We ran r2SCAN+rVV10 on orthorhombic FeAl3Si2(001)/cubic ZnTe(100) (remark: this method failed a lab check: work of separation) and found that its work of separation is 1.50 J m⁻².
We ran r2SCAN+rVV10 on 3C-Ag(110)/tetragonal Zr3Te(110) and found that its work of separation is 3.07 J m⁻², its minimum interfacial distance is 2.78 Å and its work function difference (Ag minus Zr3Te) is 0.617 eV.
We ran r2SCAN+rVV10 on tetragonal MgF2(100)/zircon-type NbBO4(110), fit 2 and found that its work of separation is 1.50 J m⁻², its minimum interfacial distance is 1.95 Å and its interface dipole is -0.329 eV.
We ran r2SCAN+rVV10 on monoclinic MoO2(10-1)/MgCu2-type HfMo2(110) and found that its work of separation is 3.43 J m⁻², its minimum interfacial distance is 2.07 Å and its work function difference (MoO2 minus HfMo2) is 2.20 eV.
We ran r2SCAN+rVV10 on rutile-type RuO2(110)/face-centered cubic Pd(100) and found that its work of separation is 2.05 J m⁻², its minimum interfacial distance is 1.93 Å and its work function difference (RuO2 minus Pd) is 0.313 eV.
We ran r2SCAN+rVV10 on bcc Cs(100)/cubic TiN(100) and found that its work of separation is 0.342 J m⁻², its minimum interfacial distance is 3.28 Å and its work function difference (Cs minus TiN) is -0.719 eV.
When hexagonal MoP(0001)/WC-type ZrTe(10-10) is calculated with r2SCAN+rVV10, the work of separation is 2.30 J m⁻², the minimum interfacial distance is 2.66 Å and the work function difference (MoP minus ZrTe) is -0.357 eV.
When tetragonal SnO2(101)/tetragonal TeO2(101), fit 2 is calculated with r2SCAN+rVV10, the work of separation is 1.08 J m⁻², the minimum interfacial distance is 2.01 Å and the interface dipole is 0.811 eV.
We ran r2SCAN+rVV10 on trigonal MgBr2(0001)/orthorhombic YCuS2(001) and found that its work of separation is 0.196 J m⁻², its minimum interfacial distance is 2.66 Å and its interface dipole is -0.528 eV.
When NaCl-type LiI(111)/chalcopyrite AgAlTe2(101) is calculated with r2SCAN+rVV10, the work of separation is 0.302 J m⁻², the minimum interfacial distance is 2.59 Å and the interface dipole is 0.0538 eV.
When R-3 Te4O9(0001) on P63/mmc WS2(0001) is calculated with r2SCAN+rVV10, the work of separation is 0.290 J m⁻², the minimum interfacial distance is 3.26 Å and the interface dipole is -0.0486 eV.
When trigonal MgBr2(0001)/B1 LiF(100) is calculated with r2SCAN+rVV10, the work of separation is 0.186 J m⁻², the minimum interfacial distance is 3.27 Å and the interface dipole is 0.0377 eV.
When Fm-3m NaI(100) on I4/mcm RbN3(112), fit 4 is calculated with r2SCAN+rVV10, the work of separation is 0.281 J m⁻², the minimum interfacial distance is 2.40 Å and the interface dipole is 0.897 eV.
When tetragonal NbPd3(001)/B1 MgO(100) is calculated with r2SCAN+rVV10 (remark: this method failed a lab check: work of separation), the work of separation is 1.09 J m⁻².
We ran r2SCAN+rVV10 on cubic CaS(100)/orthorhombic SiSe2(110) and found that its work of separation is 0.195 J m⁻², its minimum interfacial distance is 3.45 Å and its interface dipole is -0.0383 eV.
We ran r2SCAN+rVV10 on Chevrel-phase Mo3Te4(10-11)/cubic KCl(100) (remark: this method failed a lab check: work of separation) and found that its work of separation is 0.267 J m⁻².
We ran r2SCAN+rVV10 on tetragonal Hf5Te4(110)/cubic BP(110) (remark: this method failed a lab check: work of separation) and found that its work of separation is 1.03 J m⁻².
We ran r2SCAN+rVV10 on I4/m Nb5Se4(110) on Fm-3m NaCl(100) (remark: this method failed a lab check: work of separation) and found that its work of separation is 0.334 J m⁻².
When B1 MgO(100)/cubic CdTe(110), fit 2 is calculated with r2SCAN+rVV10, the work of separation is 0.232 J m⁻², the minimum interfacial distance is 3.18 Å and the interface dipole is -0.219 eV.
We ran r2SCAN+rVV10 on Fm-3m Pt(111) on P63/mmc Zn(0001) and found that its work of separation is 3.16 J m⁻², its minimum interfacial distance is 2.47 Å and its work function difference (Pt minus Zn) is 1.63 eV.
When hexagonal Zr(10-10)/ε-ZnO2H2(101) is calculated with r2SCAN+rVV10 (remark: this method failed a lab check: work of separation), the work of separation is 2.83 J m⁻².
When tetragonal ZnF2(101)/hexagonal WS2(0001) is calculated with r2SCAN+rVV10, the work of separation is 0.338 J m⁻², the minimum interfacial distance is 2.86 Å and the interface dipole is 0.444 eV.
When cubic Mg2Si(110)/cubic BeSe(110) is calculated with r2SCAN+rVV10, the work of separation is 0.448 J m⁻², the minimum interfacial distance is 2.41 Å and the interface dipole is -0.709 eV.
When cubic AgBr(100)/cubic AlAs(100) is calculated with r2SCAN+rVV10, the work of separation is 0.992 J m⁻², the minimum interfacial distance is 2.59 Å and the interface dipole is -1.38 eV.